* gaseous VHEt3, name: triethylhydridovanadium: ωB97M-V without VV10//ωB97X-D3(BJ) (remark: not checked against measurements) α$_{iso}$ (static, electronic) 18.4 Å^3
* gaseous Co(EtCp)(OH), name: (ethylcyclopentadienyl)(hydroxo)cobalt: ωB97M-V without VV10//ωB97X-D3(BJ) (remark: not checked against measurements) α$_{iso}$ (static, electronic) 15.8 Å^3